Simulation summary

| compound | space group | system | method | result |
|---|---|---|---|---|
| RbCl | Pm-3m | +2.4% (110) biaxial strain | DFT (PBEsol) | elastic strain energy 3.296 meV atom⁻¹; direction-averaged in-plane stress σ_ip (positive for tension) 0.769 GPa |
| In4S3Te3 | Cm | -1% biaxial strain in the (100) plane | PBE+D3(BJ) | elastic strain energy 1.760 meV atom⁻¹; direction-averaged in-plane stress σ_ip (positive for tension) -0.864 GPa |
| omega-phase Ti | - | uniaxial [11-20] strain of +1%, laterally clamped | spline MEAM (force field) | elastic strain energy 0.927 meV atom⁻¹; axial stress under uniaxial loading (tensile positive) 1.700 GPa |
| cubic GaN | - | +1.2% (001) biaxial strain | DFT (PBEsol) | elastic strain energy 2.498 meV atom⁻¹; direction-averaged in-plane stress σ_ip (positive for tension) 2.979 GPa |
| CdHgZn2Se4 | P3m1 | +1% biaxial strain in the (11-20) plane | Stillinger-Weber (force field) | elastic strain energy 1.610 meV atom⁻¹; direction-averaged in-plane stress σ_ip (positive for tension) 1.014 GPa |
| BaGa2As2 | P21/c | biaxially strained by +2.4% in the (001) plane, cell otherwise fixed | DFT (PBE) | elastic strain energy 7.246 meV atom⁻¹; direction-averaged in-plane stress σ_ip (positive for tension) 1.762 GPa |
| Hf2N2O | C2/c | -1% (001) biaxial strain | SevenNet-0 (machine-learned potential) | elastic strain energy 2.795 meV atom⁻¹; direction-averaged in-plane stress σ_ip (positive for tension) -3.542 GPa |
| hexagonal InN | - | +3% (0001) biaxial strain | GFN1-xTB (tight binding) | elastic strain energy 12.43 meV atom⁻¹; direction-averaged in-plane stress σ_ip (positive for tension) 3.695 GPa |